r2SCAN ΔSCF on HSE06 geometries gives a P atom (bonded to 4 Ga at 2.36 to 2.37 Å; 6.8 Å into the GaP from the interface) in a stack of pseudomorphic GaP/Si(001) (remark: atoms' shifts narrowly missed their lab check; one small model of the interface) a P 2p XPS peak shift toward higher binding energy from the average position inside the GaP of 0.00 eV.

r2SCAN+rVV10 predicts that the reaction Si-O + H2 → Si-H + H-O of one molecule with one Si-O bond in organosilicate glass (SiCOH) with CH2 as a quarter of its bridges (modelled as Si32C16O48H32) (at one 1.63 Å bond picked for a low transition state, with the attacked Si bonded to 3 O and 1 C, and the leaving O to 2 Si at an angle of 138° to the bond, in the product) (remark: the glass is a bond-switching model) has a distance between the attacked Si and the leaving O of 3.49 Å, a r(Si_attacked–H_mol) for the molecule's attacking atom of 1.47 Å, a H(attacking)–H(transferred) distance of 1.50 Å and a distance between the leaving O and the transferred H of 0.97 Å.

r²SCAN predicts that an O atom (bonded to 2 Ga and 1 Zn; 3.50 Å from the defect) at an O vacancy holding one H (charge +1; as H on metal; the missing O was bonded to 2 Ga and 1 Zn; nearest metals Ga at 1.8 Å, Zn at 2.0 Å, Ga at 2.5 Å, Zn at 3.1 Å and Ga at 3.3 Å) in Ga-Zn-O in the amorphous phase (Ga:Zn at. ratio 2:1) (remark: such values missed their lab check; a learned potential made the glass) has a C_Q (e²qQ/h) of ¹⁷O of 4.60 MHz and an electric field gradient asymmetry parameter of 0.74.

r2SCAN with half a core hole gives an O atom (of a hydroxyl; neighbours Ga at 2.00 Å (which has 4 O), Zn at 2.04 Å (4 O), Zn at 2.10 Å (4 O); H at 0.983 Å; 0.98 Å from the defect) at interstitial H (charge +1; as a hydroxyl; nearest metals Ga at 2.4 Å, Zn at 2.4 Å, Zn at 2.6 Å, Zn at 2.9 Å and Zn at 3.2 Å) in amorphous InGaZnO₄ quenched at 270 K/ps (1 eV smearing, energy calibration from the experimental ZnO peak position) (remark: such values missed their lab check; a learned potential made the glass) a photon energy at which the O K-edge absorption cross section first reaches 0.25 Mb of 534.50 eV, an O K-edge absorption centroid position in the 528–548 eV window of 540.29 eV, an energy of the 1st of 2 peaks in the oxygen K-edge X-ray absorption spectrum of 537.8 eV and an energy of the 2nd of 2 maxima in the oxygen K-edge X-ray absorption spectrum of 539.6 eV.

harmonic transition-state theory on RPBE//rev-vdW-DF2 predicts that the elementary step CH₃CH₂CH₃* → CH₃CH₂CH₂* + H* on the Si-terminated (011) surface of MnP-type RhSi (axes b < a < c) has a 300 °C reverse rate constant per site at unit coverages, log10(k/s⁻¹) of 0.7 and a common logarithm of the reaction probability per molecule striking the surface from the gas at 300 °C of -16.2.

B3LYP-D4/C-PCM gives the second transition state in the aqueous cleavage of the P-O bond of PO(OH)2-OSi(OH)3 (a cluster model of phosphosilicate glass) by water (helped by H3PO4) (3 further explicit waters, etchant at 1 mol/L, associative path; at this point: P-O breaks and 2 H transfers) a P(central)–O(leaving) bond length of 2.106 Å and a magnitude of the imaginary frequency ν‡ of 172 cm⁻¹.

r²SCAN predicts that the point defect Hᵢ in alpha-quartz silicon(IV) oxide (in the q = +1 charge state) (remark: such values missed their lab check) has an initial-state ΔE_B(O 1s), defective minus perfect crystal, for a single atom 3.2 Å from the defect centre (lower signed value of 2 site types there) of 1.21 eV, an initial-state ΔE_B(O 1s) w.r.t. perfect crystal (one atom at r = 3.2 Å from defect center, higher-valued of 2 site types at this r) of 1.27 eV, an initial-state O 1s core-level shift ΔE_B with respect to the perfect crystal for the atom at 3.4 Å from the defect centre of 0.79 eV and an initial-state chemical shift of the O 1s binding energy with respect to the defect-free host, averaged over 2 atoms located 3.5 Å from the center of the defect of 1.31 eV.

r²SCAN gives O migration by the interstitial mechanism in TiSi (Pnma) (remark: not checked against measurements) an E_m (3D diffusion, without ZPE) of 1.32 eV and a zero-point-corrected energy barrier to three-dimensional migration of 1.30 eV.

transition-state theory on rev-vdW-DF2//r2SCAN+rVV10 predicts that TiCl4 adsorbed on a full inhibitor layer of bis(dimethylamino)dimethylsilane (bound by SiMe2(NMe2)2 → SiC4H12N* + C2H6N*; 1.1 per nm²), less one molecule per cell, on clean TiN (100) facet (surface cell area 1.78 nm², p = 10 Pa) (remark: not checked against measurements; its electronic state is in doubt; with estimated vibrations) has a log10(θ) at adsorption-desorption equilibrium for the intact molecule, 250 °C, reactions ignored of 0.0.

LDA gives B4-type AlN with 16.7% of its cation sites occupied by La, columnar dopant ordering along the c axis (Al₄₀La₈N₄₈ supercell, zero stress) a static dielectric constant in the c-plane, strain-clamped of 12.04 and an ε_∥(0) for E ∥ c at fixed strain of 12.54.

RPBE-D3//r2SCAN+rVV10 gives MoF6 adsorbed on chlorinated rutile TiO2(110), with 2.6 terminal Cl and 2.6 bridging Cl per nm² (coverage 0.87 per nm², intact) (remark: not checked against measurements; depends on the slab's thickness) an adsorbate binding energy E_b (more negative = stronger binding) of -0.57 eV.

PBE0-D3(BJ) on r2SCAN+rVV10 geometries predicts that one H2O molecule in amorphous AlN (at one cell's lowest site, centred 2.15 Å from the nearest atom of the undisturbed glass, closest contact H to N 1.44 Å) (remark: not checked against measurements; a learned potential made the glass; for the intact gas, which may also react with the glass) has a solution energy (relative to the free gas, negative if bound) of 0.24 eV.